Calculated properties

- La(111) on SrF2(111) (fluorite structure): r²SCAN+rVV10 (remark: this method failed a lab check: a work of adhesion's change between two substrates) work of separation W$_{sep}$ 0.630 J m⁻², W$_{ad}$ (capped at 2γ_metal) 0.629 J m⁻², contact angle 105 degrees
- Fm-3m KCl(100) on P21/c Ba2TiO4(001), fit 2: r²SCAN+rVV10 with HSE06 band edges valence band offset (film relative to the substrate) -0.556 eV, conduction band offset (film relative to the substrate) 0.273 eV
- C$_{49}$-TiSi$_2$ contact to SiGe(100): r²SCAN with HSE06 band edges (remark: this method failed a lab check: a barrier's change between two nitrides or other such compounds on Si or Ge) Φ$_{Bn}$ 0.648 eV, Φ$_{Bp}$ 0.387 eV
- 1L MoSe$_2$/Mg(0001) interface: r²SCAN+rVV10 with HSE06 band edges (remark: this method failed a lab check: a barrier's change between two contacts, against spectra) Φ$_{Bn}$ 0.584 eV, Φ$_{Bp}$ 1.22 eV
- Fm-3m LiBr(100) on I-42m Ag2ZnSnS4(001): r²SCAN+rVV10 with HSE06 band edges valence band offset (film relative to the substrate) -1.43 eV, conduction band offset (film relative to the substrate) 3.38 eV
- hexagonal NbN(10$\bar{1}$0)/hexagonal BeO(11$\bar{2}$0) interface: r²SCAN+rVV10 closest atomic contact across the interface 2.80 angstrom, dipole potential step across the interface -0.106 eV
- cubic RbF(100)/perovskite CaSnO$_3$(010) interface: r²SCAN+rVV10 with HSE06 band edges valence band offset (film relative to the substrate) -2.69 eV, conduction band offset (film relative to the substrate) 0.839 eV
- Ia-3 Dy2O3(110) on Fm-3m CaF2(110): r²SCAN+rVV10 work of separation W$_{sep}$ 2.02 J m⁻², closest atomic contact across the interface 2.22 angstrom, dipole potential step across the interface 0.194 eV
- Sr$_{0.5}$Pb$_{0.5}$Hf$_{0.5}$Ti$_{0.5}$O$_3$/KTa$_x$Sb$_{1-x}$O$_3$ (x = 0.5) heterojunction (substrate: Sr$_{0.5}$Pb$_{0.5}$Hf$_{0.5}$Ti$_{0.5}$O$_3$(001)): a dielectric-dependent hybrid + SOC valence band offset (first layer relative to the second layer) 1.33 eV, calculated band gap E$_g$ of the first layer 3.41 eV, calculated band gap E$_g$ of the second layer 4.82 eV
- tetragonal Ti$_5$Se$_4$(110)/cubic NaCl(100) interface: r²SCAN+rVV10 closest atomic contact across the interface 2.87 angstrom, dipole potential step across the interface 0.933 eV
- rock-salt MgO(100)/cubic TiCoSb(110) interface, fit 2: r²SCAN+rVV10 with HSE06 band edges valence band offset (film relative to the substrate) -3.29 eV, conduction band offset (film relative to the substrate) 2.01 eV
- PbTiO$_3$/CaSnO$_3$ heterojunction (substrate: SrZr$_{0.25}$Ti$_{0.75}$O$_3$(001)): a dielectric-dependent hybrid + SOC valence band offset (first layer relative to the second layer) 1.87 eV, calculated band gap E$_g$ of the first layer 2.43 eV, calculated band gap E$_g$ of the second layer 4.97 eV
- cubic CdSe(110)/P-AuBr(001) interface: r²SCAN+rVV10 work of separation W$_{sep}$ 0.205 J m⁻², closest atomic contact across the interface 3.34 angstrom, dipole potential step across the interface 0.304 eV
- fcc Co(100)/rhombohedral InF$_3$(10$\bar{1}$4) interface, fit 2: r²SCAN+rVV10 closest atomic contact across the interface 2.01 angstrom, dipole potential step across the interface -3.10 eV
- Ti4Fe2O (Fd-3m): DFT (r2SCAN) net magnetic moment μ 0.2 Bohr magnetons per atom
- 1L ZrNCl/Pt(111) interface: r²SCAN+rVV10 unrelaxed W$_{sep}$ 0.422 J m⁻², vertical distance between the monolayer and the surface 3.16 angstrom, contact work function 5.84 eV, change in vacuum level upon adsorption of the 2D material -0.661 eV
- β-Mg$_2$Si(110)/cubic BeSe(110) interface: r²SCAN+rVV10 with HSE06 band edges valence band offset (film relative to the substrate) 1.46 eV, conduction band offset (film relative to the substrate) -1.34 eV
- F-43m TiPtSn(110) on Fm-3m ZrO2(110): r²SCAN+rVV10 work of separation W$_{sep}$ 1.91 J m⁻², closest atomic contact across the interface 1.78 angstrom, dipole potential step across the interface 1.78 eV
- cubic NaF(100)/tetragonal AlGaAs$_2$(112) [zincblende (110)] interface: r²SCAN+rVV10 work of separation W$_{sep}$ 0.445 J m⁻², closest atomic contact across the interface 1.78 angstrom, dipole potential step across the interface -2.20 eV
- film of fcc Pt(111) on rhombohedral NaBiO$_3$(0001): r²SCAN+rVV10 with HSE06 band edges (remark: this method failed a lab check: a barrier's change between two metals on one substrate) Φ$_{Bn}$ -0.360 eV, Φ$_{Bp}$ 2.99 eV
- B2 VTc(110)/cubic ZnGa$_2$O$_4$(110) interface: r²SCAN+rVV10 (remark: this method failed a lab check: work of separation) work of separation W$_{sep}$ 2.59 J m⁻²
- Pd(111) on ZrO2-terminated BaZrO$_3$(001) (cubic perovskite structure): r²SCAN+rVV10 interface distance d$_{int}$ 2.30 angstrom
- zinc-blende BeTe(110)/tetragonal PbTiO$_3$(100) interface: r²SCAN+rVV10 work of separation W$_{sep}$ 0.686 J m⁻², closest atomic contact across the interface 1.55 angstrom, dipole potential step across the interface 0.878 eV
- cubic CdS(110)/C-type Dy$_2$O$_3$(110) interface: r²SCAN+rVV10 with HSE06 band edges (remark: 4f levels left out) valence band offset (film relative to the substrate) 1.01 eV, conduction band offset (film relative to the substrate) -2.37 eV